First-principles data

Task: estimate the DFT (PBEsol) result for As substituting for Ge (site 3 of 3) in Rh4Ge3Si in Pm (1 in 12).
Answer: density of electronic states g(E) within roughly 0.4 eV on either side of the Fermi level 0.427 states/eV per atom

Q: What does hybrid DFT (HSE06) give for Te substituting for S in Li2BaSiSSe3 in Cm (1 in 8)?
A: The calculated widest gap in the density of states around E_F is 2.881 eV and the calculated HOMO-LUMO energy gap ΔE_HL is 2.881 eV.

Task: estimate the DFT (r2SCAN) result for a Ta-for-Zr substitution (TaZr) in ZrCu5 in P6/mmm, No. 191 (1-in-6 replacement).
Answer: density of electronic states g(E) within roughly 0.4 eV on either side of the Fermi level 0.665 states/eV per atom

Q: What does r2SCAN+D3(BJ) give for Ba2AuO2Cl in R-3m, No. 166?
A: The calculated band gap is 2.62 eV.

Task: estimate the hybrid DFT (HSE06) result for a neutral P-site vacancy (VP) (next to 3 Ca and 4 Mg) in CaMg5P4 in P-3m1, No. 164 (40-atom cell, chemical potentials of the pure elements) (remark: doubtful: it includes the strain energy of another functional's geometry).
Answer: E_form 4.05 eV

Task: estimate the hybrid DFT (HSE06) result for a neutral Nb-site vacancy (VNb) in PtNb2S4Se2 in C2/m, No. 12 (27-atom simulation cell).
Answer: density of electronic states g(E) within roughly 0.4 eV on either side of the Fermi level 0.146 states/eV per atom

Task: estimate the SG4 result for a Ge-for-Sb substitution (GeSb) (site 4 of 6) in In2GaSb3 in P3m1, No. 156 (1-in-18 replacement).
Answer: calculated HOMO-LUMO energy gap ΔE_HL 0.000 eV

Task: estimate the hybrid DFT (HSE06) result for a film, in (001) orientation, of FeNi2 (approx. thickness 9 Å, Mn instead of the outermost Fe).
Answer: net magnetization 1.73 μB/atom

Q: What does DFT (PBEsol) give for a Cd-for-Sb substitution (CdSb) (site 3 of 3) in La4Ni3Sb8 in Fmm2, No. 42 (1-in-16 replacement)?
A: The density of electronic states g(E) within roughly 0.4 eV on either side of the Fermi level is 0.588 states/eV per atom.

Task: estimate the DFT (r2SCAN) result for a neutral As-on-Al antisite (AsAl) (next to 4 As) in In4Al3P2As5 in P1, No. 1 (28-atom simulation cell).
Answer: average outward relaxation of the first-neighbor shell around the defect 0.130 Å and displacement d_max of the most displaced host atom 0.183 Å

Q: What does hybrid DFT (HSE06) give for a (010) slab of Sc2Se3 (scandium(III) selenide) in P21/m, No. 11 (7.6 Å thick)?
A: The electron affinity (EA) is 4.03 eV.

Q: What does DFT (PBEsol) give for a film, in (10-10) orientation, of Sr2Cu3Al6 (~13 Å thick, indexed on the ordered crystal's axes)?
A: The calculated band gap is 0.00 eV.

Q: What does DFT (PBEsol) give for the (100) Pd4Au4Ag surface in I4/mmm, No. 139 (4.2 Å thick)?
A: The surface energy per unit area is 1.65 J/m^2.

Task: estimate the MACE-MPA-0 (machine-learned potential) result for ordered InP0.25As0.25Sb0.5 in P3m1, No. 156.
Answer: bulk modulus B_0 47 GPa

Task: estimate the MACE-MPA-0 (machine-learned potential) result for RbTlI2 in R3m.
Answer: formation energy -1.20 eV per atom

Q: What does MVS give for a Cd-for-Al substitution (CdAl) in A15 triniobium aluminide in Pm-3n, No. 223 (12.5% Cd doping)?
A: The density of electronic states g(E) within roughly 0.4 eV on either side of the Fermi level is 1.163 states/eV per atom.

Q: What does DFT (r2SCAN) give for TbPd2Sn in Fm-3m, No. 225?
A: The net magnetization is 1.52 μB/atom.

Task: estimate the vdW-DF3-opt2 result for BiAsS3 in Pnma, No. 62.
Answer: calculated direct band gap 0.888 eV

Q: What does DFT (PBEsol) give for a Zn-for-Ga substitution (ZnGa) (site 2 of 3) in ordered In0.5Ga0.5N in Pm, No. 6 (1-in-6 replacement) (remark: doubtful)?
A: The M_tot per cell is 0.106 μB and the highest spin magnetic moment among all atomic sites is 0.023 μB.

Q: What does DFT (r2SCAN) give for a B-for-C substitution (BC) in ZrTiCSe in P63mc, No. 186 (1-in-8 replacement)?
A: The ΔE_sub is 0.64 eV.

Q: What does DFT (r2SCAN) give for an Au-for-W substitution (AuW) in hexagonal tungsten disilicide (1-in-9 replacement)?
A: The unit-cell edge length a is 4.622 Å, the lattice parameter c is 6.620 Å, the ⟨d_NN⟩ (dopant site, 10-fold coordination) is 2.686 Å and the volume change per atom is 2.535 %.

Q: What does hybrid DFT (HSE06) give for the (110) RhPtPd2Ga2 surface in Pmc21, No. 26 (10.8 Å thick) (remark: doubtful: it includes the strain energy of another functional's geometry)?
A: The surface energy per unit area is 1.83 J/m^2.

Q: What does DFT (PBEsol) give for RhPd2Cu5 in I4/mmm, No. 139?
A: The elastic stiffness coefficient c33 is 200.2 GPa, the elastic stiffness coefficient c44 is 104.6 GPa, the ν_VRH is 0.383, the polycrystalline P-wave velocity is 4.915 km/s, the transverse wave speed c_T in a polycrystalline solid is 2.138 km/s and the Debye temperature Θ_D from the average sound velocity is 309.5 K.

Q: What does mBEEF give for a neutral Ba-site vacancy (VBa) in BaYPt2P2 in P-3m1, No. 164 (24-atom cell, chemical potentials of the pure elements) (remark: doubtful: it includes the strain energy of another functional's geometry)?
A: The E_form is 3.72 eV.